First-principles data

With r2SCAN, we obtain for Ca2Ag2Zn (P4/mbm) an average volume per atom of 24.1 Å³/atom. With r2SCAN+U, we obtain for Ga₂MnO₈Te (Cmmm) an average volume per atom of 10.2 Å³/atom. With r2SCAN+rVV10, we obtain for La4Sn2I3 (P-3m1) an average volume per atom of 38.0 Å³/atom. With r2SCAN+rVV10, we obtain for Ag₂Cl₃ (C2/c) an average volume per atom of 22.4 Å³/atom. Calculations on CuHfPdRh (F4̄3m) with r2SCAN yield an average volume per atom of 15.1 Å³/atom. With r2SCAN+rVV10, we obtain for As₄Cd₂PbSi (I4̄) an average volume per atom of 26.5 Å³/atom. With r2SCAN, we obtain for CuPt₂Sc (I4/mmm) an average volume per atom of 15.2 Å³/atom. Calculations on Ca₃Rh₂Zn₉ (Immm) with r2SCAN yield an average volume per atom of 17.8 Å³/atom. Calculations on CaCo₂Sn₂ (C2/m) with r2SCAN yield an average volume per atom of 20.5 Å³/atom. Calculations on CsHf2Cl9 (P2/c) with r2SCAN+rVV10 yield an average volume per atom of 28.4 Å³/atom. With r2SCAN+U+rVV10, we obtain for Br₆CdCs₂Cu (I4/mmm) an average volume per atom of 31.5 Å³/atom. Calculations on La4BiAs2Te (P2/m) with r2SCAN+rVV10 yield an average volume per atom of 32.1 Å³/atom.